DFT results

r²SCAN+D3(BJ) predicts that Na3AgBr4 in Pm-3m has an energy relative to the composition-weighted average of AgBr and NaBr in their Fm$\bar{3}$m forms of 3.603 meV atom⁻¹.